Task: estimate the TASK result for Li2TlAsS4 (space group I-42m) (+1.5% biaxial strain in the (100) plane).
Answer: calculated direct band gap 2.517 eV

Q: What does HSE06 give for chalcopyrite-type CuPN2 (+2.4% biaxial strain in the (001) plane, other dimensions held)?
A: The calculated direct band gap is 3.839 eV, the median optical excitation energy is 9.800 eV, the strain energy per atom is 13.71 meV atom⁻¹ and the average in-plane stress (tensile positive) is 9.468 GPa.

Q: What does HSE06 give for Cs3NbO2S2 (space group Imm2) (on the lattice of Cs3VO2S2)?
A: The calculated direct band gap is 4.227 eV.

Q: What does HSE06+D3(BJ) give for C18H12N2O2 (space group C2, no. 5) (at 2 GPa)?
A: The calculated direct band gap is 3.620 eV.

Task: estimate the HSE06 result for NaAgCdSeS (space group P3m1, no. 156).
Answer: calculated direct band gap 0.734 eV

Task: estimate the LDA (VWN) result for bcc SF6 (space group Im-3m) (at 8 GPa).
Answer: calculated direct band gap 6.821 eV

Task: estimate the optB86b-vdW result for C2H8ClN5O (space group P-1, no. 2) (-1.5% uniaxial strain along [001]).
Answer: calculated direct band gap 4.446 eV

Q: What does HSE06+D3 give for KAg2PCl6 (space group R3, no. 146)?
A: The calculated direct band gap is 3.963 eV.

Task: estimate the rVV10 result for C6H4BClF3NO2 (space group C2/c, no. 15).
Answer: calculated direct band gap 3.769 eV

Task: estimate the HSE06 result for KBaBi (space group F-43m, no. 216).
Answer: calculated direct band gap 1.730 eV, G_H 9.53 GPa, E_Hill 24.37 GPa, c11 33.82 GPa, c12 10.68 GPa and c44 8.36 GPa

Task: estimate the HSE06 result for Sr2Al2O5 (space group P4/mmm).
Answer: calculated direct band gap 3.401 eV and median optical excitation energy 12.35 eV

Q: What does HSE06 give for ordered In0.25Al0.5Ga0.25P0.75As0.25 (space group Pm, no. 6)?
A: The calculated direct band gap is 2.193 eV.

Task: estimate the r²SCANh result for YbI2 (space group Pnnm, no. 58) (remark: 4f levels left out).
Answer: calculated direct band gap 4.716 eV and median optical excitation energy 8.022 eV

Task: estimate the HSE06 result for MgNa2SiSe4 (space group I-42m).
Answer: calculated direct band gap 2.895 eV and directionally averaged hole effective mass (harmonic mean) 1.070 m_e

Q: What does B3LYP give for Pb5CdSe3Te3 (space group P3m1, no. 156) (-4.5% biaxial strain in the (11-20) plane)?
A: The calculated direct band gap is 1.157 eV.

Task: estimate the r2SCAN result for SrCa2PbTe4 (space group P2/m).
Answer: calculated direct band gap 2.471 eV